First-principles data

With RPBE//rev-vdW-DF2, we obtain for the reaction Ni(dmap)2* → Ni(CH3N(CH3)CH2C(CH3)O)(dmap)* + H* on Al-terminated Ni2Al3(10-11) (dmap: 1-dimethylamino-2-propoxide) (remark: this method puts whole depositions too far uphill; a bond is so stretched that an adsorbate may be little more than its pieces) a reaction energy with each species adsorbed separately of 0.52 eV.
With rev-vdW-DF2, we obtain for AlH(CH3)2* → AlH(CH3)* + CH3* on RuAl(100) with Al termination and a CO precoverage of 11.2 per nm² (1.07 nm² cell) (remark: this method puts whole depositions too far uphill; an adsorbed state may be short-lived; the layer rearranges into a higher form than its reference, and a lower one may exist) a reaction energy with each species adsorbed separately of 0.75 eV.
Calculations on the reaction Si-O + HBr → Si-Br + H-O of one molecule with one Si-O bond in amorphous silicon oxycarbide with 9% C and no H (modelled as Si42C10O64) (at one 1.66 Å bond picked as typical, with the attacked Si bonded to 3 O and 1 C, and the leaving O to 2 Si at an angle of 129° to the bond) with r2SCAN on r2SCAN+rVV10 geometries (remark: the same calculation in r2SCAN+rVV10 missed its lab check on reaction energies; the glass is a bond-switching model; the attacked bond doesn't fully break) yield an overall reaction energy from the free gas molecule and guest-free glass to the product (negative if downhill) of 1.95 eV.
With r2SCAN+rVV10//rev-vdW-DF2, we obtain for the reaction CF3C(O)O* → CF2C(O)O* + F* on Rh(100) (remark: not checked against measurements) a reaction energy with each species adsorbed separately of -0.50 eV.
With rev-vdW-DF2, we obtain for elementary dissociation Al(CH3CH(CH2)CH3)3* → Al(CH3CH(CH2)CH3)2* + CH3CH(CH2)CH3* on NiAl(100) terminated by Al (remark: this method puts whole depositions too far uphill) a reaction energy with each species adsorbed separately of -0.98 eV.
With HSE06-D3(BJ)//r2SCAN+rVV10, we obtain for the reaction O-H* + ZrCl4 → O-ZrCl3* + HCl (first ligand exchange) on non-crystalline InGaZnO4 bearing 6.9 surface OH groups per nm² (1.16 nm² cell) (remark: not checked against measurements; one patch of a glass that a learned potential made; other bonds change too) a ΔE from infinitely separated reactants to infinitely separated products of -1.49 eV, a ΔE_rxn from separated reactants to products still adsorbed on the surface of -1.81 eV and a desorption energy of the gaseous byproduct of 0.33 eV.
With rev-vdW-DF2//r2SCAN+rVV10, we obtain for the etch step (*N)2(*NH)SiH + HCl(g) → (*N)2(*NH)SiCl + H2(g) (HCl replacing H) on β-Si3N4(0001) surface with 6.0 NH2 groups and 6.0 NH groups per nm² (1.50 nm² cell) (remark: not checked against measurements) a relative energy of the separated products (separated reactants = 0) of -1.00 eV, an E(adsorbed products) − E(separated reactants) of -1.06 eV and a desorption energy E_des of the volatile product of 0.06 eV.
With optB88-vdW//rev-vdW-DF2, we obtain for CH3CNH* → CH2CNH* + H* on Pt(111) (remark: not checked against measurements) a reaction energy with each species adsorbed separately of 0.67 eV.
Calculations on the etch step (*Si)2(*SiF)GeF + F(g) → (*Si)(*SiF)GeF2 + *Si• (F• breaking the Ge-Si back bond, from the Ge side; Ge in place of the reacting Si atom) on (2×1) Si(100) with F on every dimer atom, one each (1.18 nm² cell) with RPBE//r2SCAN+rVV10 (remark: not checked against measurements; its electronic state is in doubt) yield a product energy with respect to the separated reactants of -2.61 eV.
With optB88-vdW//rev-vdW-DF2, we obtain for SiH4* → SiH3* + H* over Si-terminated Mo3Si(110) in the presence of 3.7 N(CH3)2 per nm² (1.35 nm² cell) (remark: not checked against measurements; the layer rearranges into a higher form than its reference, and a lower one may exist; the search may have missed a lower arrangement of the layer) a reaction energy with each species adsorbed separately of 0.37 eV.
Calculations on the reaction Al-O + H2 → Al-H + H-O of one molecule with one Al-O bond in amorphous Zr2Al2O7 (at one 1.81 Å bond picked for a low transition state, with the attacked Al bonded to 5 O, and the leaving O to 1 Al and 2 Zr at angles of 101° and 125° to the bond) with r2SCAN on r2SCAN+rVV10 geometries (remark: the same calculation in r2SCAN+rVV10 missed its lab check on reaction energies; a learned potential made the glass; other bonds change too; the search is unsure in glasses with a metal; the attacked bond doesn't fully break) yield an overall reaction energy from the free gas molecule and guest-free glass to the product (negative if downhill) of 1.11 eV.
With RPBE//rev-vdW-DF2, we obtain for the reaction TaHCp2* → TaH(Cp)* + (Cp)* on N-terminated ε-TaN(10-11) (remark: this method puts whole depositions too far uphill; an adsorbate's ring lies on the surface, and has nearly left its metal) a reaction energy with each species adsorbed separately of -0.93 eV.